amorphous InGaZnO4 with a surface OH density of 6.9 nm⁻², F atom (bonded to Ga of the surface; accepting an H bond from O) of reacted F2 (split into F (on Ga and Zn) and F (on Ga)), coverage 0.86 × 10¹⁴ cm⁻²; r2SCAN on r2SCAN+rVV10 geometries (remark: one small patch, and a learned potential made the glass; the surface is metastable, as it has a lower form; other products may be lower); Bader charge of F (ground state): -0.75 e; Bader charge of F (with the core hole, counting its charge): 0.02 e; adsorbate's gain of Bader electrons with the core hole (which overstates the charge transfer): 0.24
polar Pca2₁ phase of HfO2 with 25 cat.% Zr, no applied stress, one SQS realization with cell contents Hf24Zr8O64; DFT (PBEsol) (remark: not checked against measurements); Hill bulk modulus: 218 GPa; Hill shear modulus: 111 GPa
Cu [Fm-3m], P interstitial defect, other low-energy P position, CN = 7 (Cu), 1.56 Å to the nearest regular Cu lattice site; PBEsol on rescaled r2SCAN geometries (remark: not checked against measurements); relative energy (above r2SCAN's most stable site, which has P next to 6 Cu, host Cu displaced off the lattice sites; without zero-point energy): 0.04 eV
Al(CH3)2Cl/Pd(111) (clean surface), coverage 0.95 × 10¹⁴ cm⁻², molecular state; rev-vdW-DF2 (remark: the same calculation in r2SCAN+rVV10 missed its lab check; partly dissociated, with a bond stretched by over 18%; counts from the monomer, though the vapour can be largely dimers); adsorption energy (negative if bound): -1.90 eV
Hf2Pt3 [I4/mmm], r2SCAN structure; LAK (remark: the lattice has imaginary phonons at 295 K in one or more functionals); mean Fermi velocity: 6.68 ×10⁵ m/s
AlH2(Me-amd) adsorbed on Rh(111), Me-amd: N,N'-dimethylacetamidinate; RPBE//rev-vdW-DF2 (remark: the same calculation in rev-vdW-DF2 missed its lab check on binding energies; a bond is so stretched that an adsorbate may be little more than its pieces; some starts fell apart, so it may be short-lived); harmonic free energy of adsorption at 10 Pa (200 °C): -1.34 eV; harmonic free energy of adsorption at 10 Pa (300 °C): -1.08 eV; harmonic free energy of adsorption at 10 Pa (400 °C): -0.83 eV
CH3C adlayer on the Ru(10-11) surface, slab cell with a surface area of 0.93 nm²; r2SCAN+rVV10//rev-vdW-DF2; mean formation energy per adsorbate (1.1 per nm², against CH4(g) and H2(g)): 0.49 eV; mean formation energy per adsorbate (3.2 per nm², against CH4(g) and H2(g)): 0.55 eV; mean formation energy per adsorbate (4.3 per nm², against CH4(g) and H2(g)): 0.65 eV; mean formation energy per adsorbate (5.4 per nm², against CH4(g) and H2(g)): 0.74 eV; mean formation energy per adsorbate (6.5 per nm², against CH4(g) and H2(g)): 0.82 eV; mean formation energy per adsorbate (7.6 per nm², against CH4(g) and H2(g)): 0.88 eV
amorphous oxide of Ga and Zn in the atomic ratio 2:1, O atom (bonded to 2 Ga and 2 Zn at 1.91 to 2.07 Å), quenched sample no. 2, free of defects; LAK on r2SCAN geometries (remark: such values missed their lab check; a learned potential made the glass; the sign means little, as η is near 1); quadrupole coupling C_Q of ¹⁷O: 2.46 MHz